r2SCAN gives Cu2C2N2SeS (Pm, monoclinic) ((1+1) SL) a harmonic average of the effective mass of holes over crystal directions of 0.613 mₑ.